First-principles data

crystal & case & method & remark & result \\
\hline
nitrogen incorporated in place of oxygen in an amorphous Ga-Zn-O network (Ga-to-Zn ratio of 1 to 5) & at an O site originally bonded to Zn at 1.89 Å, Zn at 1.94 Å, Zn at 1.96 Å, Zn at 2.19 Å & HSE06 & a learned potential made the glass; not checked against measurements, and a related check on crystals missed; one site in one model & reaction energy of filling the O vacancy (negative if favourable) (from ½N2, charge 0 when empty and -1 when filled, Fermi level at the conduction band minimum) 0.68 eV; reaction energy of filling the O vacancy (negative if favourable) (from ½N2, charge +2 when empty and -1 when filled, Fermi level at the conduction band minimum) -0.11 eV \\
gas-phase silyl group transfer between TaCl5 and SiH4 producing Ta(SiH3)Cl4 and HCl & - & PBE0-D3(BJ)//ωB97X-D3(BJ) & not checked against measurements & activation enthalpy at 298 K (from separated reactants, singlet path) 126.4 kJ/mol \\
the reaction 2 CoCp(CO)2(g) + 1/2 Si2Cl6(g) + 5/2 H2(g) → Co2Si(s) + 2 CpH(g) + 4 CO(g) + 3 HCl(g) & - & r2SCAN+rVV10//rev-vdW-DF2 & this method missed its lab check, putting depositions too far uphill & electronic reaction energy 4.59 eV; reaction free energy with each gas at 1 bar (200 °C) 1.57 eV; reaction free energy with each gas at 1 bar (300 °C) 0.97 eV; reaction free energy with each gas at 1 bar (400 °C) 0.38 eV \\
fcc Rh Σ11 (113)[1-10] symmetric tilt grain boundary containing Si solute & one solute atom per 0.84 nm² & r2SCAN & not checked against measurements & free-surface segregation energy from a substitutional site in bulk Rh (negative if bound) (solute left where the cleavage finds it) -0.84 eV \\